Calculated properties

the Σ9 (114)[1-10] symmetric tilt grain boundary in bcc Mo by r2SCAN => closest Mo-Mo approach 2.55 Å